5-layer stack of WSe2 in AbA BcB AbA BcB CbC stacking, site order: bottom to top, uppercase = anion; rev-vdW-DF2 with spin-orbit coupling (remark: not checked against measurements); vacuum-aligned VBM at Γ (upper-side vacuum): -5.054 eV; contribution of layer 1 from the bottom to the valence band maximum: 5 %; contribution of layer 2 from the bottom to the valence band maximum: 25 %; contribution of layer 3 from the bottom to the valence band maximum: 34 %; contribution of layer 4 from the bottom to the valence band maximum: 29 %; contribution of layer 5 from the bottom to the valence band maximum: 7 %